Simulation summary

| crystal | symmetry | system | expt. | method | remark | result |
|---|---|---|---|---|---|---|
| GaAlPSb | R3m | Ge substituting for Sb (next to 1 Al and 3 Ga), 1 in 8 | - | DFT-PBEsol | - | lattice constant a 4.057 Å; lattice constant c 40.43 Å; mean distance from the doped site to its 4 nearest neighbours 2.420 Å; change in volume per atom -1.764 % |
| Re3MoS4Te4 | R3m | neutral antisite molybdenum on the tellurium sublattice (next to 3 Re), 24-atom simulation cell | - | DFT-r2SCAN | - | density of states within about 0.4 eV of the Fermi level 0.258 states/eV per atom |
| Al2YLaO6 | Imm2 | germanium atom occupying an aluminum lattice site, sublattice concentration 1/8 | - | DFT-PBE | - | substitution energy 6.58 eV |
| MoW3Si8 | C2/m | - | - | DFT-r2SCAN | - | density of states within about 0.4 eV of the Fermi level 0.097 states/eV per atom |
| ZrSiS (100) | P4/nmm | film thickness 5.3 Å | - | DFT-r2SCAN | - | mean distance to the nearest neighbour 2.560 Å; distance between the film's outermost nuclei 3.599 Å; shortest distance between two atoms 2.484 Å |
| γ-Si3N4 | - | neutral nitrogen vacancy, 28-atom simulation cell | undoped Si3N4 (c (cubic), Fd-3m): band gap = 4.8 eV | HSEsol | - | calculated widest gap near the Fermi level 1.776 eV; calculated gap between filled and empty levels 0.000 eV |
| gamma-Ni (110) | - | film thickness 11.0 Å | - | DFT-PBEsol | - | mean distance to the nearest neighbour 2.394 Å; distance between the film's outermost nuclei 9.611 Å; shortest distance between two atoms 2.361 Å |
| CuMnAl2 (110) | P4/mmm | film thickness 8.0 Å | - | WC | - | net moment 0.67 μB per atom |
| Al2S3 | R-3c | - | - | DFT (LDA) | - | volume 16.7 Å³ per atom |
| BiAsSeTe2 | R3m | 2D form, number of layers: 2 | - | PBE+D3(BJ) | doubtful | ionization potential 4.83 eV |
| SnZrSSe3 | P3m1 | chlorine atom occupying a sulfur lattice site, sublattice concentration 1/4 | - | PBE+D3(BJ) | - | calculated widest gap near the Fermi level 0.280 eV; calculated gap between filled and empty levels 0.000 eV |
| anti-Ruddlesden–Popper Ca4As2O (100) | I4/mmm | film thickness 9.0 Å | - | r2SCAN+rVV10 | - | electron affinity 2.24 eV |
| MnKP (100) | P4/nmm | film thickness 3.8 Å | - | DFT-PBE | not the ground state | work function 3.29 eV |
| CsSb2S4 | P-1 | neutral antimony vacancy (site 2 of 2), 28-atom simulation cell | - | DFT-PBE | - | mean outward shift of the defect site's first shell of neighbours 0.339 Å; largest shift of a host atom 1.414 Å |
| rocksalt SrTe (110) | Fm-3m | film thickness 11.9 Å | - | LAK | - | ionization potential 4.26 eV |
| BiGaZnNi | P3m1 | - | - | DFT (LDA) | - | lattice constant a 4.058 Å; lattice constant c 4.955 Å; density 9.464 g/cm³; mean distance to the nearest neighbour 2.434 Å; shortest distance between two atoms 2.315 Å |
| Al4TaTi (010) | Amm2 | film thickness 7.7 Å | - | DFT (LDA) | - | mean distance to the nearest neighbour 2.708 Å; distance between the film's outermost nuclei 6.132 Å; shortest distance between two atoms 2.650 Å |
| Ni5Pd4Fe2Mn | Pmm2 | - | - | DFT-r2SCAN | - | density of states within about 0.4 eV of the Fermi level 0.550 states/eV per atom; spin polarisation near the Fermi level -49.75 %; largest spin moment on one atom 3.773 μB |
| Mg5Ge | R32 | (10-10) surface, 7.8 Å film | - | DFT-PBE | - | density of states within about 0.2 eV of the Fermi level 0.425 states/eV per atom |
| ZnAs | Pbca | - | - | PW91 | doubtful: it includes the strain energy of another functional's geometry | energy of formation -0.13 eV per atom |
| MoTi (010) | Cmmm | film thickness 4.6 Å | - | DFT-PBEsol | - | work function 4.69 eV |
| AgScGe | P31m | neutral native scandium interstitial, 27-atom simulation cell | - | DFT-r2SCAN | doubtful: a label or description may not fit the structure that was computed | largest shift of a host atom 3.103 Å |
| Ga5Sb4Bi (11-20) | R3m | film thickness 6.6 Å | - | DFT-PBE | doubtful: the gap is so narrow that the bands may be crossed or inverted | calculated smallest direct gap 0.467 eV |
| cubic CdS | F-43m | - | CdS (P63mc): bulk modulus = 62 GPa | PBEsol+D3(BJ) | - | bulk modulus 67 GPa |